First-principles data

## α-cristobalite SiO2(101) with 4.9 single silanols per nm², band of the C-H stretch of CH2 bonded to C and N (the lower in wavenumber of 2 such; one mode per cell) at the reacting site before the step O-Hf(NEtMe)(OH)2* + H2O → O-Hf(OH)3* + HNEtMe (earlier: Hf(NEtMe)4 binds at O-H and loses NEtMe as HNEtMe, then H2O replaces the grafted group's NEtMe with OH, releasing HNEtMe (twice)), 1.6 nm² cell
PBEsol results
remark: not checked against measurements
IIR per cell (E ⊥ surface): 74 km/mol